With r2SCAN+SOC, we obtain for CuIr₂W [I4/mmm] a volume of 14 Å^3/atom.

With r²SCAN, we obtain for Ni₂PdGe₄ [R-3m] (+4.5% (0001) biaxial strain) an out-of-plane strain normal to (0001) of -2.446 %.

Calculations on Pb₃HgS₃Se [Pmmm] with r²SCAN yield a lowest Γ-point phonon frequency excluding acoustic modes (imaginary reported as negative) of -44.46 1/cm.

With PBEsol, we obtain for Cr₄NbZr [F-43m] a DOS within ~0.2 eV of E_F of 0.657 states/eV per atom.

Calculations on HfTeSe [C2/m] (+1.5% (100) biaxial strain) with r2SCAN+D3(BJ) yield a distance from Te to its farthest first-shell neighbor of 2.903 Å and an out-of-plane strain normal to (100) of -0.709 %.

Calculations on RhTi₂ [I4/mmm] (uniaxial [001] strain of -3%, laterally clamped) with PBEsol (remark: without LO-TO splitting) yield a highest optical phonon frequency at Γ of 362 1/cm.

With r²SCAN, we obtain for CoNiB2 [Amm2] (at 4 GPa) a DOS within ~0.2 eV of E_F of 0.476 states/eV per atom, a mean carrier speed at the Fermi energy of 3.554 10⁵ m/s, a direction-averaged Drude plasma frequency of 5.051 eV and a (ρλ)_avg over directions of 7.958 10⁻¹⁶ Ω m².

Calculations on TiSnS2Se2 [P-3m1] with rVV10 yield a stiffness matrix element C44 of 6.59 GPa and a VRH Poisson's ratio of 0.291.